First-principles data

trigonal lanthanum chromium plutonium oxide LaCrPuO6 in P-31c was studied in r2SCAN, where its volume equals 14.2 Å³ per atom. cubic cesium thallium scandium fluoride Cs2TlScF6 in Fm-3m was studied in r2SCAN, where its volume equals 20.6 Å³ per atom. Within r2SCAN, monoclinic V-Ni-Rh compound VNi6Rh2 in C2/m is found to have a volume of 11.6 Å³ per atom. Within r2SCAN+rVV10, Ba2LaUS6 in P21/c is found to have a volume of 28.7 Å³ per atom.